Computed values

r2SCAN+rVV10 run on monolayer MoS2, with one top S in 16 missing, etch step SOCl2(g) → Cl (on 3 Mo) + SOCl (near the surface, with no covalent bond to it) (SOCl2 breaking its S-Cl bond), 1.40 nm² supercell (remark: not checked against measurements; the path was followed in a higher electronic state) finished: energy change on forming the product from the separated reactants = -1.22 eV
optB88-vdW//r2SCAN+rVV10 run on clean Cu(111), reaction HfCp(NMe2)3 → C11H22HfN3* + H* (by C-H scission; HfCp(NMe2)3 = (cyclopentadienyl)tris(dimethylamido)hafnium) at a full inhibitor layer of benzenethiol (bound by PhSH → C6H5S* + ½ H2; 5.4 per nm²), less one molecule per cell,, 1.48 nm² surface unit cell (remark: not checked against measurements; a product has no bond to the surface, and might desorb; a surface atom is drawn up, over an unknown barrier) finished: final-state energy with products adsorbed, relative to reactants at infinite separation = 0.63 eV
RPBE//rev-vdW-DF2 run on reaction Mo((CH3)3CNH)((CH3)3CN)(NH3)* → Mo((CH3)3CN)2(NH3)* + H* on Mo/N-terminated β-Mo2N(001) (remark: this method puts whole depositions too far uphill; the program warned about an electronic state) finished: reaction energy E_rxn, non-interacting separate adsorbates = -0.13 eV
rev-vdW-DF2 run on BH2Cl* dissociation to BHCl* + H* at the (0001) surface of cobalt (remark: not checked against measurements) finished: reaction energy E_rxn, non-interacting separate adsorbates = -0.06 eV
rev-vdW-DF2 on r2SCAN+rVV10 geometries run on amorphous SiO2 of low density, reaction Si-O + HF → Si-F + H-O of one molecule with one Si-O bond, at one 1.62 Å bond picked as typical, with the attacked Si bonded to 4 O, and the leaving O to 2 Si at an angle of 129° to the bond (remark: the same calculation in r2SCAN+rVV10 missed its lab check on reaction energies; the glass is a bond-switching model) finished: overall reaction energy from the free gas molecule and guest-free glass to the product (negative if downhill) = 0.30 eV
rev-vdW-DF2 run on reaction N2* → 2 N* on Al-terminated γ-TiAl(110) (remark: not checked against measurements) finished: reaction energy E_rxn, non-interacting separate adsorbates = -2.95 eV
r2SCAN+rVV10//rev-vdW-DF2 run on fragmentation of surface-bound Al(N(CH3)2)(C2H5)2 into Al(C2H5)2 and N(CH3)2 adsorbates on the aluminum-terminated (110) facet of Al3Ti (remark: this method puts whole depositions too far uphill) finished: reaction energy E_rxn, non-interacting separate adsorbates = 0.03 eV
optB88-vdW//rev-vdW-DF2 run on the reaction MoOBr3* → MoBr3* + O* on Mo(111) (remark: this method puts whole depositions too far uphill) finished: reaction energy E_rxn, non-interacting separate adsorbates = -1.51 eV
optB88-vdW//r2SCAN+rVV10 run on a-Al2O3 slab with 7.2 surface OH per nm², reaction O-[C6H15Si]* + MoO2Cl2 → O-MoOCl2(O[C6H15Si])* at a full inhibitor layer of butyl(dimethylamino)dimethylsilane (bound by SiMe2(nBu)(NMe2) + H* → SiC6H15* + C2H7N; 2.7 per nm²), 1.11 nm² surface unit cell (remark: not checked against measurements; one patch of a glass that a learned potential made; the slab has a lower form) finished: final-state energy with products adsorbed, relative to reactants at infinite separation = -0.71 eV
RPBE//rev-vdW-DF2 run on reaction of adsorbed cyclopentadienyl to give adsorbed CHCHCHCHCH on the (0001) surface of ruthenium (remark: not checked against measurements) finished: reaction energy E_rxn, non-interacting separate adsorbates = 0.03 eV
rev-vdW-DF2 run on reaction Rh(EtCp)(chd)* + O* → Rh(cyclo[C(CHCH3)CHCHCHCH])(chd)* + OH* on Rh(211), chd: 1,3-cyclohexadiene (remark: this method puts whole depositions too far uphill) finished: reaction energy E_rxn, non-interacting separate adsorbates = -1.47 eV
rev-vdW-DF2 run on the reaction CH3CH2OH* → CH3CHOH* + H* on W(110) (remark: not checked against measurements) finished: reaction energy E_rxn, non-interacting separate adsorbates = -0.52 eV
RPBE//r2SCAN+rVV10 run on bilayer-stepped 4H-SiC(000-1), otherwise H-saturated, reaction SiH3Cl(g) → SiH3* + Cl* (dissociative adsorption) at two neighbouring atoms of a step's edge (bare Si and bare Si), surface cell area 2.62 nm² (remark: not checked against measurements; a structure isn't fully relaxed; its electronic state is in doubt) finished: E(product) − E(separated reactants) = -2.16 eV
optB88-vdW//rev-vdW-DF2 run on reaction Ni(tmeda)Cl* → Ni(tmeda)* + Cl* on Al/Ni-terminated NiAl(110), tmeda: tetramethylethylenediamine (remark: this method puts whole depositions too far uphill) finished: reaction energy E_rxn, non-interacting separate adsorbates = 0.15 eV
optB88-vdW//rev-vdW-DF2 run on bond scission step SiHOC(CH3)(CHC(CH3)(O))* → SiOC(CH3)(CHC(CH3)(O))* + H* on the Ru/Si termination of CsCl-type RuSi(110) (remark: not checked against measurements) finished: reaction energy E_rxn, non-interacting separate adsorbates = 0.40 eV
RPBE//rev-vdW-DF2 run on surface step CH3C(O)NCH* + O* → CH3C(O)NC* + OH* on the (111) face of iridium (remark: not checked against measurements) finished: reaction energy E_rxn, non-interacting separate adsorbates = -0.24 eV
r2SCAN+rVV10//rev-vdW-DF2 run on chlorination of AlH3* to AlH3Cl* by adsorbed scandocene chloride leaving Cp2Sc* on the Al/Sc-terminated (111) face of Al3Sc (remark: this method puts whole depositions too far uphill) finished: reaction energy E_rxn, non-interacting separate adsorbates = 0.46 eV
rev-vdW-DF2 run on SiHN(C(CH3)(NCH(CH3)2))(CH(CH3)2)* → SiN(C(CH3)(NCH(CH3)2))(CH(CH3)2)* + H* on the Co/Si-terminated CoSi2(110) surface (remark: not checked against measurements) finished: reaction energy E_rxn, non-interacting separate adsorbates = -0.55 eV
r2SCAN+rVV10 run on OSG (SiCOH) with one methyl group per three Si atoms (modeled as Si30C10O55H30), reaction Si-O + H2 → Si-H + H-O of one molecule with one Si-O bond, single reaction site picked for a low TS: breaking bond 1.62 Å, first shell of attacked Si 4 O, first shell of leaving O 2 Si, angle at leaving atom 122° (remark: this method missed its lab check on reaction energies; the glass is a bond-switching model) finished: overall reaction energy from the free gas molecule and guest-free glass to the product (negative if downhill) = 0.90 eV
rev-vdW-DF2 run on the reaction SiCl2I2* → SiClI2* + Cl* on Si-terminated tetragonal WSi2(112) (remark: not checked against measurements; an adsorbate has partly split) finished: reaction energy E_rxn, non-interacting separate adsorbates = -0.56 eV
rev-vdW-DF2 on r2SCAN+rVV10 geometries run on Hf2Si2O5N2 in the amorphous state, reaction Si-N + HF → Si-F + H-N of one molecule with one Si-N bond, single site selected for low ETS, d(Si–N) = 1.69 Å, attacked Si bonded to 3 O + 1 N, leaving N to 1 Si + 3 Hf at θ = 95°, 97°, 138° from this bond (remark: the same calculation in r2SCAN+rVV10 missed its lab check on reaction energies; a learned potential made the glass; other bonds change too; the search is unsure in glasses with a metal; the molecule falls apart with no barrier; the attacked bond doesn't fully break) finished: overall reaction energy from the free gas molecule and guest-free glass to the product (negative if downhill) = -0.93 eV
PBE0-D3(BJ) on r2SCAN+rVV10 geometries run on GeO2 in the amorphous state, reaction Ge-O + HF → Ge-F + H-O of one molecule with one Ge-O bond, at one 1.76 Å bond picked as typical, with the attacked Ge bonded to O at 1.75, O at 1.76, O at 1.77 and O at 1.77 Å, and the leaving O to 2 Ge at an angle of 126° to the bond (remark: the same calculation in r2SCAN+rVV10 missed its lab check on reaction energies; a learned potential made the glass; the attacked bond doesn't fully break) finished: overall reaction energy from the free gas molecule and guest-free glass to the product (negative if downhill) = -0.01 eV
r2SCAN+rVV10//rev-vdW-DF2 run on Si3H8(ads) → SiH3SiH2(ads) + SiH3(ads) on ScSi(010) (Sc/Si termination, cell axes c < a < b) (remark: not checked against measurements) finished: reaction energy E_rxn, non-interacting separate adsorbates = -0.57 eV
r2SCAN+rVV10//rev-vdW-DF2 run on dissociation of adsorbed CH3CHC into CH2CHC* and H* on Si-terminated NiSi2(111) (remark: not checked against measurements) finished: reaction energy E_rxn, non-interacting separate adsorbates = -0.14 eV
RPBE//r2SCAN+rVV10 run on otherwise hydrogen-covered silicon (001)-(2×1) surface, reaction SiH2* → Si* + H2(g) (elimination from an adsorbed fragment; the group's H leaves with one of its own H atoms) bridging neighbouring atoms of two dimers in one row (Si and Si), surface cell area 2.36 nm² (remark: not checked against measurements) finished: ΔE_rxn (separated products) = 1.07 eV, ΔE(ads. products), pre-desorption reaction energy = 1.07 eV, product desorption energy = 0.00 eV
rev-vdW-DF2//r2SCAN+rVV10 run on wz-CoO(0001) with 5.7 bridging OH nm⁻², as a model of the native oxide on cobalt, reaction BuPO3H2 → O2P(OH)Bu* + H* (by O-H scission; BuPO3H2 = butylphosphonic acid), 1.40 nm² surface unit cell (remark: not checked against measurements; this method nearly closes the oxide's gap) finished: ΔEr for forming the adsorbed products from the non-interacting reactants, with the surface annealed = -2.57 eV
optB88-vdW//r2SCAN+rVV10 run on bare TiN(100), reaction MoO2Br2 → MoO2Br* + Br* at a full inhibitor layer of butanethiol (bound by BuSH → C4H9S* + ½ H2; 5.6 per nm²), 1.78 nm² cell (remark: not checked against measurements; other bonds change too; the inhibitors move aside, over an unknown barrier; the reference layer relaxed to a lower form) finished: final-state energy with products adsorbed, relative to reactants at infinite separation = -1.03 eV
optB88-vdW//rev-vdW-DF2 run on surface reaction HCO* → CO* + H* on the Si-terminated PtSi(011) surface (axes b < a < c) (remark: not checked against measurements) finished: reaction energy E_rxn, non-interacting separate adsorbates = -0.05 eV
optB88-vdW//rev-vdW-DF2 run on CH2OH* dissociation to HCHO* + H* at the (111) surface of nickel (remark: not checked against measurements) finished: reaction energy E_rxn, non-interacting separate adsorbates = -0.44 eV
optB88-vdW//r2SCAN+rVV10 run on amorphous Si3N4, surface groups: 4.3 NH2/nm² + 4.3 NH/nm², reaction [C2H3O2]* + Mo(C6H6)2 → [C2H3O2]Mo(C6H6)* + C6H6 at a full inhibitor layer of acetic acid (bound by AcOH + NH2* → C2H3O2* + NH3; 4.3 per nm²), 1.16 nm² surface unit cell (remark: not checked against measurements; a structure isn't fully relaxed; its edge-sharing tetrahedra may be unusually reactive; one patch of a glass that a learned potential made; the slab has a lower form) finished: final-state energy with products adsorbed, relative to reactants at infinite separation = -0.31 eV, reaction energy from the separated reactants to the separated products = 1.14 eV
rev-vdW-DF2 run on CH3Cl(ads) → CH3(ads) + Cl(ads) on hexagonal MoSi2(10-11) (Si termination) (remark: not checked against measurements) finished: reaction energy E_rxn, non-interacting separate adsorbates = -1.83 eV
rev-vdW-DF2 run on elementary step AlClF2* → AlF2* + Cl* at the Al/Co-terminated (110) surface of CoAl (remark: this method puts whole depositions too far uphill) finished: reaction energy E_rxn, non-interacting separate adsorbates = -0.23 eV